Calculated properties

crystal & symmetry & functional & conduction-band effective mass [m₀] \\
\hline
MgGa$_2$SSe$_3$ & P1 & r2SCAN meta-GGA & 0.23 \\